With DFT (PBEsol), we obtain for RuCoPtSi6 (Imm2) ((100)-plane biaxial strain: -0.75%) a volume of 14.2 Å³/atom.
Calculations on VCuCl2F (P2/m) with PET-OMat-S (machine-learned potential) yield a highest zone-centre vibration of the computed cell of 511.9 cm⁻¹.